- amorphous SiO2 with 4.1 OH per nm², reaction O-[C4H12NSi]* + MoOF4 → O-MoOF3* + [C4H12NSi]F at a full inhibitor layer of bis(dimethylamino)dimethylsilane (bound by SiMe2(NMe2)2 + H* → SiC4H12N* + C2H7N; 2.1 per nm²), 1.45 nm² cell: r²SCAN+rVV10 (remark: one patch of a glass that a learned potential made; the slab has a lower form) transition-state Si–F distance (reacting atoms) 2.02 angstrom, transition-state Mo–O distance (reacting atoms) 2.13 angstrom, transition-state Si–O distance (reacting atoms) 1.98 angstrom, transition-state Mo–F distance (reacting atoms) 2.01 angstrom